DFT (r2SCAN) run on tetragonal SnTa2 (100) surface (space group I4/mmm), d_slab = 8.8 Å finished: DOS within ~0.2 eV of E_F = 0.602 states/eV per atom